Calculated properties

Formula & Symmetry & Theory & Result \\
\hline
SrGa$_{4}$Se$_{7}$ & #31 & r²SCAN+rVV10 shifted to the HSE06 gap & index of refraction for a-polarized light (589 nm) 2.78; refractive index along the b axis at 589 nm 2.70; refractive index n$_{c}$ at 589 nm 2.65 \\
MnSbO$_{4}$ & #60 & r²SCAN+U & hole mass parallel to the c-axis 1.4 m0; b-axis hole effective mass 6.0 m0; hole eff. mass (a direction) 6.9 m0 \\
Y$_{3}$AgGa$_{12}$ & #123 & r2SCAN meta-GGA & interband imaginary permittivity ε″ at 3 eV 15; interband imaginary permittivity ε″ at 5 eV 5.6 \\
ZnGa$_{3}$Al & #2 & r2SCAN meta-GGA & interband imaginary permittivity ε″ at 3 eV 9.9; interband imaginary permittivity ε″ at 5 eV 1.6 \\
Cs$_{3}$Ac$_{2}$NpS$_{6}$ & #12 & r²SCAN+rVV10 & calculated smallest valence-to-conduction band separation at the same k-point 1.23 eV; calculated band gap with SOC 0.98 eV \\
FeCuSn$_{4}$ & #140 & r2SCAN meta-GGA & nearest-neighbour Fe–Sn distance 2.78 Å; nearest-neighbour Fe–Cu distance 2.82 Å \\
PtTe5 & Cmmm & r²SCAN+rVV10 & optical dielectric constant (real part, 633 nm) -8.8; Im(ε) at 633 nm 26 \\
Mn5Co & P4/mmm & r2SCAN meta-GGA & Drude plasma frequency 4.08 eV; v$_{F}$,rms 3.97 ×10⁵ m/s; bulk resistivity × electron mean free path 13.1 ×10⁻¹⁶ Ω m²; ħω_p,min 2.90 eV; ħω_p (max) 4.55 eV; resistivity–mean free path product along the best axis 11.2 ×10⁻¹⁶ Ω m² \\